DFT results

Compound	System	Theory	Remark	Stable charge state across the 4H-SiC band gap [e]
B-substituted Si dangling-bond center (two C and one N back-bond neighbors) near the interface of nitrided SiO2 with the (11-20) face of 4H-SiC	site 0.7 Å into 4H-SiC from slab interface 2	TASK	one site in one model; shallow levels aren't counted	0.00